{"compound": "Mo(OH)N adsorbed on the Mo/N-terminated (001) surface of β-Mo2N", "method": "rev-vdW-DF2", "remark": "this method missed its lab check", "formation energy relative to Mo(s), NH3(g), H2O(g) and H2(g) [eV]": -0.60}
{"compound": "CH2OH adsorbed on Al/Co-terminated CoAl(110)", "method": "RPBE//rev-vdW-DF2", "remark": "the same calculation in rev-vdW-DF2 missed its lab check", "E_f [CH4(g)/H2O(g)/H2(g) reference] [eV]": 1.67}
{"compound": "CH3C adsorbed on Si-terminated ZrSi2(021) (axes c < a < b)", "method": "r2SCAN+rVV10//rev-vdW-DF2", "remark": "the same calculation in rev-vdW-DF2 missed its lab check", "ΔE_form (ref. CH4(g) and H2(g)) [eV]": 1.62}
{"compound": "CH2NCH/Ir(111) adsorption system", "method": "rev-vdW-DF2", "remark": "this method missed its lab check", "E_f [CH4(g)/NH3(g)/H2(g) reference] [eV]": 2.06}
{"compound": "interstitial O in amorphous Ga-Zn oxide (Ga:Zn = 1:1)", "system": "at a site where it rests at charge 0 as a peroxide ion, with O bonded to Ga at 1.88 Å, Zn at 1.99 Å, and O bonded to Zn at 1.98 Å, Zn at 1.98 Å, Fermi level at the conduction band minimum, against ½O2", "method": "DD-PBE0", "remark": "a learned potential made the glass; not checked against measurements, and a related check on crystals missed; one site in one model", "defect formation energy, q = 0 [eV]": 0.97, "defect formation energy, q = -2 [eV]": -2.05}
{"compound": "self-trapped holes (peroxide, charge state +2) in amorphous In-Ga-O (In:Ga = 1:5)", "system": "on atoms within a few Å of an O site at the VBM, initially bonded to Ga (1.81 Å), Ga (1.98 Å) and In (2.07 Å), EF at the CBM, relative to the defect-free film", "method": "DFT-HSE06", "remark": "a learned potential made the glass; not checked against measurements, and a related check on crystals missed; one site in one model", "defect formation energy, q = +2 [eV]": 4.47}
{"compound": "adsorbed CHCHCHCHC on Al/Rh-terminated RhAl(110)", "method": "RPBE//rev-vdW-DF2", "remark": "the same calculation in rev-vdW-DF2 missed its lab check", "ΔE_form (ref. CH4(g) and H2(g)) [eV]": 7.93}
{"compound": "adsorbed SiCl2I on Ni/Si-terminated NiSi(111)", "method": "r2SCAN+rVV10//rev-vdW-DF2", "remark": "the same calculation in rev-vdW-DF2 missed its lab check", "formation energy referenced to gas-phase HCl, SiH4, HI and H2 [eV]": -3.82}